r2SCAN gives InGa3AlP5 [R3m] a cell length a of 3.919 angstrom, a lattice parameter c of 48.19 angstrom, a ρ of 3.931 g/cm^3, an avg. NN distance rNN of 2.376 angstrom and a shortest interatomic distance of 2.353 angstrom. LDA gives Mo substituting for Fe in bcc Fe [Im-3m] (1 in 32) a cell length a of 2.770 angstrom, a doped-site bond distance d_avg, averaged over the 8 nearest neighbours of 2.435 angstrom and a volume change per atom of 1.623 %.